Simulation summary

Formula; Symmetry; Functional; Result
Hf4GeP; P4/mcc; r2SCAN; "interband ε2 at 3 eV 14; interband ε2 at 5 eV 10"
TaHfCAs; P-3m1; r2SCAN; "C_abs/V of a small sphere in water (400–700 nm) 15 μm²/μm³; C_abs/V of a small sphere in water (700–1350 nm) 5.0 μm²/μm³"
Fe3Ti3N; Fd-3m; r2SCAN; "average Bader charge of Ti 1.38 e; average Bader charge of Fe -0.75 e; average Bader charge of N -1.89 e"
BiPt5Fe; P4/mmm; r2SCAN; density of states at the Fermi level with spin-orbit coupling 0.50 per eV per atom
BeGeAsP; I2_12_12_1; r2SCAN; "distance to the convex hull 8 meV atom⁻¹; atomization energy per atom 3.77 eV/atom; ρ 4.19 g/cm³"
Ru4CrV5; P4/mmm; r2SCAN; bulk modulus B0 215 GPa
GaZn3Ag4Ca2; P-4m2; r2SCAN; "modulus of the gallium nuclear quadrupole coupling e²Qq/h 18.8 MHz; highest nuclear quadrupole resonance frequency of gallium 9.42 MHz"
La4Ga2N; C2/m; r2SCAN; second-order elastic constant C46 2.2 GPa
La2Li2Si3; Cmcm; r2SCAN; atomic volume 21 A^3/atom
Nd5Ir2; C2/c; r2SCAN; NN Nd–Ir separation 2.82 Å
GaYTe2; R-3m; HSE06; calculated band-gap energy 0.2 eV
Ca4MgNi3Si8O24; C2; r²SCAN+U; "relative change in magnetic moment per unit volumetric strain, (dM/M)/(dV/V) -0.01; hydrostatic bulk modulus 119 GPa"
B2S3; Cc; r2SCAN; "second-order elastic constant C11 153 GPa; second-order elastic constant C12 34.9 GPa; second-order elastic constant C13 36.4 GPa; second-order elastic constant C22 161 GPa; second-order elastic constant C23 42.3 GPa; second-order elastic constant C33 257 GPa"
RhCo3; Pm-3m; r2SCAN; "ħω_p (intraband, unscreened) 6.95 eV; localized surface plasmon resonance quality factor −ε1/ε2 at 633 nm 0.26; solar absorptance at zero transmittance 31 %; visible transmittance T_vis at a film thickness of 10 nm 16 %; average interband contribution to Im(ε) in the 800–2500 nm range 36"
IrFeLi4O6; C2; r²SCAN+U; CBM effective mass 4.30 m0
LaAu4GaAl8; I4/mmm; r2SCAN; "lanthanum 5d occupation number per atom 2.2; centroid of the occupied La 5d PDOS (EF = 0) -2.51 eV; lanthanum 4f occupation number per atom 0.2; centroid of the occupied La 4f PDOS (EF = 0) -1.72 eV; gold 5d occupation number per atom 9.5; centroid of the occupied Au 5d PDOS (EF = 0) -6.15 eV"
Ce4MoO10; R-3m; r²SCAN+U; magnetization M 0.1 Bohr magnetons per atom
AlSc3C4; Immm; r2SCAN; "ħω_p (intraband, unscreened) 3.29 eV; minimum Drude plasma frequency over polarization directions 3.05 eV; lowest plasmon frequency 9.25 eV; solar absorptance at zero transmittance 54 %; visible transmittance T_vis at a film thickness of 10 nm 40 %; energy width ΔE of the hyperbolic window 0.00 eV"
Ba2TaO4; I4/mmm; r2SCAN; "ħω_p (intraband, unscreened) 3.40 eV; minimum Drude plasma frequency over polarization directions 2.44 eV; lowest plasmon frequency 1.96 eV; above-plasmon transparency window width 3.04 eV; solar absorptance at zero transmittance 56 %; visible transmittance T_vis at a film thickness of 10 nm 95 %"
Pb2NaIO6; Fm-3m; HSE06; calculated band-gap energy 4.3 eV
AgPd6Co; P4/mmm; r2SCAN; "Bader volume averaged over Co sites 11.0 Å3; Bader volume averaged over Pd sites 15.5 Å3; Bader volume averaged over Ag sites 14.9 Å3"
Hf5Sc; Cm; r2SCAN; atomic volume 23 A^3/atom
NpNiMgO6; C2/c; HSE06; "calculated direct gap Eg^dir 2.40 eV; calculated Eg (with SOC) 2.07 eV"
C7H13CoN6; P21/m; r²SCAN+rVV10 shifted to the HSE06 gap; "real part of the refractive index for E ∥ b at 589 nm 1.63; refractive index n for 589 nm light polarised at 53° to the c axis 1.65; index of refraction at 27° to the a-axis for a wavelength of 589 nm 1.67"
CaIr2GaSi; P4/nmm; r2SCAN; "C_abs/V of a small sphere in water (400–700 nm) 17 μm²/μm³; C_abs/V of a small sphere in water (700–1350 nm) 5.0 μm²/μm³"
InAu3Sc2; P-3m1; r2SCAN; "interband ε2 at 0.5 eV 105; interband ε2 at 0.75 eV 53; interband ε2 at 1 eV 33; interband ε2 at 1.25 eV 27; interband ε2 at 1.5 eV 23; interband ε2 at 2 eV 12"
RhPtAl2; P4/mmm; r2SCAN; formation energy from the elements -1.1 eV/atom
TbHI2; R3m; r²SCAN+rVV10; "electron effective mass in the ab plane 1.2 m0; electron effective mass along the c axis 0.47 m0"
Ni3Sc4Y2C3; C2/c; r2SCAN; atomic volume 16 A^3/atom
BaPd2PtIn4; R-3m; r2SCAN; "real part of the relative permittivity at 633 nm -9.1; imaginary part of the dielectric function at 633 nm 11"
Cr4FeMgO8; Cm; r²SCAN+U shifted to the HSE06 gap; "index of refraction at 589 nm approximately perpendicular to the bc-plane 2.15; real part of the refractive index for E ∥ b at 589 nm 2.19; refractive index n for 589 nm light polarised at 5° to the c axis 2.21"
CaAuAl3; I4mm; r2SCAN; "Bader volume averaged over Ca sites 14.2 Å3; Bader volume averaged over Au sites 36.9 Å3; Bader volume averaged over Al sites 16.5 Å3"